[ωB97X-D3(BJ)] gaseous SbCl3(SMe2), name: trichloro(dimethyl sulfide)antimony: min. Sb-Cl distance (centre to ligand) = 2.332 angstrom, longest center-to-ligand Sb–Cl distance = 2.361 angstrom, internuclear separation R(Sb–S) = 3.018 angstrom, minimum bond angle θ(Cl–Sb–Cl) = 93 deg, max. bond angle Cl-Sb-Cl = 98 deg, θ_min(Cl–Sb–S) = 79 deg
[ωB97X-D3(BJ)] gaseous SbCl2(NHtBu)⁻, doublet, anion of: (tert-butylamido)dichloroantimony: min. Sb-Cl distance (centre to ligand) = 2.594 angstrom, longest center-to-ligand Sb–Cl distance = 2.646 angstrom, internuclear separation R(Sb–N) = 2.027 angstrom, ∠Cl–Sb–Cl = 175 deg, θ_min(Cl–Sb–N) = 83 deg, maximum Cl-Sb-N angle = 92 deg